{"compound": "Ga4Se3S", "space_group": "P3m1", "system": "neutral Ga vacancy (site 1 of 4), 32-atom cell", "method": "DFT (LDA)", "remark": "doubtful", "net magnetic moment of the simulation cell (spin only) [μB]": 0.211, "maximum atom-resolved spin moment [μB]": 0.039}
{"compound": "trigonal LiBaP", "space_group": "P31m, No. 157", "system": "Ge-for-P substitution (Ge_P) (next to 3 Ba and 6 Li), 1 in 9", "method": "DFT (LDA)", "net magnetic moment of the simulation cell (spin only) [μB]": 0.915, "maximum atom-resolved spin moment [μB]": 0.328}
{"compound": "monoclinic Hf₂ZrTiO₈", "space_group": "C2/m, No. 12", "system": "neutral Hf vacancy defect (Vac_Hf), 36-atom cell", "method": "DFT-PBE", "remark": "doubtful: the moment doesn't fit the electron count, so bands are partly filled on this k-mesh", "net magnetic moment of the simulation cell (spin only) [μB]": 2.677, "maximum atom-resolved spin moment [μB]": 0.451}
{"compound": "monoclinic VSeO₄", "space_group": "P2₁/c, No. 14", "system": "neutral O vacancy defect (Va_O) (next to 1 Se and 2 V), 48-atom cell", "method": "optB88-vdW", "net magnetic moment of the simulation cell (spin only) [μB]": 8, "maximum atom-resolved spin moment [μB]": 0.994}
{"compound": "In3GaTeSe3", "space_group": "P3m1", "system": "Hg substituting for In (next to 1 In and 3 Te), 1 in 12", "method": "BLYP+D3(BJ)", "remark": "doubtful", "net magnetic moment of the simulation cell (spin only) [μB]": 0.000, "maximum atom-resolved spin moment [μB]": 0.000}
{"compound": "orthorhombic In₂GaPAs₂", "space_group": "Imm2, No. 44", "system": "Cd-for-In substitution (Cd_In) (next to 4 As), 1 in 10", "method": "DFT-PBE", "remark": "doubtful", "net magnetic moment of the simulation cell (spin only) [μB]": 0.223, "maximum atom-resolved spin moment [μB]": 0.021}
{"compound": "trigonal Ba₃Hf₂TiO₉", "space_group": "P-3m1, No. 164", "system": "neutral Ba vacancy defect (Vac_Ba) (site 1 of 2), 30-atom cell", "method": "BLYP", "remark": "doubtful", "net magnetic moment of the simulation cell (spin only) [μB]": 1.938}
{"compound": "trigonal Cd₄Hg₂S₃Se₃", "space_group": "P3m1, No. 156", "system": "Ga-for-Hg substitution (Ga_Hg) (next to 4 S), 16.7% Ga", "method": "DFT-PBE", "remark": "doubtful: the moment doesn't fit the electron count, so bands are partly filled on this k-mesh", "net magnetic moment of the simulation cell (spin only) [μB]": 0.538, "maximum atom-resolved spin moment [μB]": 0.041}
{"compound": "BC2N", "space_group": "Pmm2", "system": "neutral N-on-B antisite, 32-atom cell", "method": "DFT-PBEsol", "net magnetic moment of the simulation cell (spin only) [μB]": 1.968}
{"compound": "monoclinic LaScSi₂O₇", "space_group": "C2, No. 5", "system": "N-for-O substitution (N_O) (site 3 of 4), 14.3% N", "method": "AM05", "net magnetic moment of the simulation cell (spin only) [μB]": 1, "maximum atom-resolved spin moment [μB]": 0.505}
{"compound": "alpha-cristobalite SiO₂", "system": "neutral Si vacancy defect (Vac_Si), 24-atom cell", "method": "DFT-PBEsol", "net magnetic moment of the simulation cell (spin only) [μB]": 4, "maximum atom-resolved spin moment [μB]": 0.569}
{"compound": "monoclinic GeSi₅N₈", "space_group": "Pm, No. 6", "system": "neutral Si vacancy defect (Vac_Si) (site 5 of 5), 28-atom cell", "method": "AM05", "net magnetic moment of the simulation cell (spin only) [μB]": 3.977, "maximum atom-resolved spin moment [μB]": 0.637}
{"compound": "m-HfO₂", "system": "neutral Hf vacancy defect (Vac_Hf), 24-atom cell", "method": "DFT-PBEsol", "net magnetic moment of the simulation cell (spin only) [μB]": 4, "maximum atom-resolved spin moment [μB]": 0.647}
{"compound": "monoclinic Te₂GeO₆", "space_group": "P2₁/c, No. 14", "system": "P-for-O substitution (P_O) (site 2 of 3), 1 in 24", "method": "DFT (r2SCAN)", "net magnetic moment of the simulation cell (spin only) [μB]": 1, "maximum atom-resolved spin moment [μB]": 0.404}
{"compound": "graphite (C)", "space_group": "P6₃/mmc, No. 194", "system": "neutral C vacancy (Vac_C) (site 1 of 2), under +3% of biaxial strain in the (0001) plane, 48-atom cell", "method": "rVV10", "remark": "doubtful: the moment doesn't fit the electron count, so bands are partly filled on this k-mesh", "net magnetic moment of the simulation cell (spin only) [μB]": 2.443, "maximum atom-resolved spin moment [μB]": 0.225}
{"compound": "rock-salt PbSe", "space_group": "Fm-3m, No. 225", "system": "neutral Pb self-interstitial (Pbᵢ), 32-atom cell", "method": "hybrid DFT (HSE06)", "remark": "doubtful", "net magnetic moment of the simulation cell (spin only) [μB]": 2}
{"compound": "tetragonal LaTi₂TaO₈", "space_group": "I-4m2, No. 119", "system": "Sb-for-Ti substitution (Sb_Ti) (site 1 of 2), 1 in 6", "method": "DFT (r2SCAN)", "remark": "doubtful: the moment doesn't fit the electron count, so bands are partly filled on this k-mesh", "net magnetic moment of the simulation cell (spin only) [μB]": 0.778, "maximum atom-resolved spin moment [μB]": 0.153}
{"compound": "Mo2V2SeTe7", "space_group": "P3m1", "system": "Fe substituting for Mo (site 1 of 2), 25% Fe", "method": "hybrid DFT (HSE06)", "net magnetic moment of the simulation cell (spin only) [μB]": 6.038, "maximum atom-resolved spin moment [μB]": 2.797}
{"compound": "CdI2-type SnSe₂", "system": "Ga-for-Sn substitution (Ga_Sn), 1 in 9", "method": "r²SCAN+D3(BJ)", "remark": "doubtful: the moment doesn't fit the electron count, so bands are partly filled on this k-mesh", "net magnetic moment of the simulation cell (spin only) [μB]": 0.744, "maximum atom-resolved spin moment [μB]": 0.081}
{"compound": "NaNbO3", "space_group": "R3c", "system": "P substituting for O, 1 in 18", "method": "r²SCAN+D3(BJ)-ATM", "net magnetic moment of the simulation cell (spin only) [μB]": 1, "maximum atom-resolved spin moment [μB]": 0.423}
{"compound": "monoclinic Li₅SbO₅", "space_group": "C2/m, No. 12", "system": "neutral Li vacancy defect (Vac_Li) (site 1 of 3), 44-atom cell", "method": "r²SCANh", "remark": "doubtful", "net magnetic moment of the simulation cell (spin only) [μB]": 0.500, "maximum atom-resolved spin moment [μB]": 0.113}
{"compound": "trigonal YLuO₃", "space_group": "P-3m1, No. 164", "system": "Sr-for-Lu substitution (Sr_Lu), 1 in 6", "method": "DFT-PBEsol", "remark": "doubtful", "net magnetic moment of the simulation cell (spin only) [μB]": 0.184, "maximum atom-resolved spin moment [μB]": 0.020}
{"compound": "LiAlO2", "space_group": "P41212", "system": "Co substituting for Al, 1 in 8", "method": "DFT (r2SCAN)", "net magnetic moment of the simulation cell (spin only) [μB]": 4, "maximum atom-resolved spin moment [μB]": 2.802}
{"compound": "rhombohedral Ca₂SeTe", "space_group": "R3m, No. 160", "system": "Br-for-Se substitution (Br_Se), 25% Br", "method": "PBEsol+D3(BJ)", "remark": "doubtful", "net magnetic moment of the simulation cell (spin only) [μB]": 0.490, "maximum atom-resolved spin moment [μB]": 0.010}
{"compound": "trigonal PbZnSSe", "space_group": "P3m1, No. 156", "system": "Al-for-Pb substitution (Al_Pb) (3-fold site), 12.5% Al", "method": "HSEsol", "remark": "doubtful", "net magnetic moment of the simulation cell (spin only) [μB]": 0.000, "maximum atom-resolved spin moment [μB]": 0.000}
{"compound": "ilmenite-type NiTiO₃", "system": "Ga-for-Ni substitution (Ga_Ni), 1 in 8", "method": "r²SCAN+rVV10", "net magnetic moment of the simulation cell (spin only) [μB]": 13, "maximum atom-resolved spin moment [μB]": 1.592}
{"compound": "hexagonal BN", "space_group": "P-6m2, No. 187", "system": "C-for-N substitution (C_N) (site 2 of 2), 12.5% C", "method": "DFT (LDA)", "remark": "doubtful: the moment doesn't fit the electron count, so bands are partly filled on this k-mesh", "net magnetic moment of the simulation cell (spin only) [μB]": 0.876, "maximum atom-resolved spin moment [μB]": 0.150}
{"compound": "monoclinic In₃BAs₄", "space_group": "Pm, No. 6", "system": "Fe-for-In substitution (Fe_In) (site 2 of 3), 8.33% Fe", "method": "DFT-PBE", "remark": "doubtful: the moment doesn't fit the electron count, so bands are partly filled on this k-mesh", "net magnetic moment of the simulation cell (spin only) [μB]": 3.742, "maximum atom-resolved spin moment [μB]": 3.003}
{"compound": "trigonal Zn₆S₄SeTe", "space_group": "P3m1, No. 156", "system": "Al-for-Zn substitution (Al_Zn) (site 5 of 6), 16.7% Al", "method": "HSEsol", "remark": "doubtful", "net magnetic moment of the simulation cell (spin only) [μB]": 0.375, "maximum atom-resolved spin moment [μB]": 0.094}
{"compound": "monoclinic TaNbO₅", "space_group": "P2₁/m, No. 11", "system": "Mo-for-Ta substitution (Mo_Ta), 1 in 4", "method": "DFT-PBEsol", "remark": "doubtful", "net magnetic moment of the simulation cell (spin only) [μB]": 0.112, "maximum atom-resolved spin moment [μB]": 0.079}
{"compound": "cubic K₂NaAlF₆", "space_group": "Fm-3m, No. 225", "system": "Zn-for-Na substitution (Zn_Na), 1 in 4", "method": "DFT-PBE", "net magnetic moment of the simulation cell (spin only) [μB]": 1, "maximum atom-resolved spin moment [μB]": 0.286}
{"compound": "BiSb₃O₄Br₄", "system": "Sn-for-Sb substitution (Sn_Sb) (site 2 of 2) in a sheet, 1 in 6", "method": "DFT (LDA)", "net magnetic moment of the simulation cell (spin only) [μB]": 0.983, "maximum atom-resolved spin moment [μB]": 0.244}